Task: estimate the r2SCAN+SOC result for a neutral Sb vacancy in Zr6BiSb (Pm-3) (32-atom cell, from the pure elements) (remark: doubtful: it includes the strain energy of another functional's geometry).
Answer: formation energy E_f 4.6 eV

Q: What does optB88-vdW give for a neutral aluminum-site vacancy (next to 2 Al, 4 B and 8 Ru) in tetragonal Ru₄Al₃B₂ (P4/mmm) (supercell size: 36 atoms, reference: pure elements) (remark: doubtful: it includes the strain energy of another functional's geometry)?
A: The formation energy E_f is 2.0 eV.

Task: estimate the r2SCAN result for the neutral oxygen interstitial in tetragonal FeCo₁₄Ge (P4/mmm) (supercell size: 32 atoms, reference: pure elements) (remark: doubtful: it includes the strain energy of another functional's geometry).
Answer: formation energy E_f 0.8 eV

Q: What does r2SCAN+SOC give for a neutral B vacancy in SrRh2B2N (I4/mmm) (30-atom cell, from the pure elements)?
A: The formation energy E_f is 4.2 eV.

Q: What does PET-MAD-S 1.6 (machine-learned potential) give for a neutral aluminum-site vacancy in D019 TiAl₃ (48-atom supercell, Al-rich conditions)?
A: The formation energy E_f is 1.3 eV.

Q: What does r2SCAN+rVV10 give for a neutral tellurium-site vacancy (next to 1 V and 2 Zr) in a sheet of ZrVTe₄ (supercell size: 36 atoms, reference: pure elements) (remark: doubtful: it includes the strain energy of another functional's geometry)?
A: The formation energy E_f is 1.6 eV.

Task: estimate the r2SCAN result for a neutral aluminum antisite on the iron site (13-fold site) in hexagonal Fe₆Al₂B (P6̄2m) (supercell size: 27 atoms, reference: pure elements).
Answer: formation energy E_f 0.3 eV

Task: estimate the HSE06 result for a neutral Ga-on-Ir antisite (site 3 of 3) in Ca2Ir4ZnGa3 (P-4m2) (30-atom cell, from the pure elements) (remark: doubtful: it includes the strain energy of another functional's geometry).
Answer: formation energy E_f 0.6 eV

Q: What does HSE06 give for the neutral fluorine interstitial in tetragonal Ga₄AlP₄As (I4̄) (supercell size: 30 atoms, reference: pure elements) (remark: doubtful: it includes the strain energy of another functional's geometry)?
A: The formation energy E_f is -0.6 eV.

Q: What does HSE06+D3(BJ) give for a neutral hydrogen self-interstitial in α-CuP₂O₄H₄ (supercell size: 44 atoms, reference: pure elements) (remark: doubtful: it includes the strain energy of another functional's geometry)?
A: The formation energy E_f is 0.9 eV.

Task: estimate the PBEsol result for a neutral nickel antisite on the silicon site (next to 1 Ni, 3 Si and 3 Ti) in monoclinic TiNiSi₄ (C2/m) (supercell size: 36 atoms, reference: pure elements).
Answer: formation energy E_f 0.4 eV

Q: What does vdW-DF-C09 give for a neutral magnesium-site vacancy (site 2 of 3) in monoclinic Mg₅Rh₆Bi (C2/m) (supercell size: 36 atoms, reference: pure elements) (remark: doubtful: it includes the strain energy of another functional's geometry)?
A: The formation energy E_f is 4.0 eV.

Task: estimate the HSE06 result for a neutral Mo-on-V antisite in TaVMoC2 (R3m) (35-atom cell, from the pure elements) (remark: doubtful: it includes the strain energy of another functional's geometry).
Answer: formation energy E_f 1.4 eV

Q: What does SOGGA give for a neutral antimony antisite on the nickel site in orthorhombic NiSbAs (Pmn2₁) (supercell size: 24 atoms, reference: pure elements) (remark: doubtful: it includes the strain energy of another functional's geometry)?
A: The formation energy E_f is 1.8 eV.

Q: What does r2SCAN+rVV10 give for a neutral O interstitial in Y6IrO12 (R-3) (38-atom cell, from the pure elements)?
A: The formation energy E_f is 1.2 eV.

Task: estimate the PBEsol result for a neutral copper-site vacancy (site 3 of 4) in tetragonal RhPd₂Cu₉ (P4/mmm) (supercell size: 48 atoms, reference: pure elements).
Answer: formation energy E_f 1.4 eV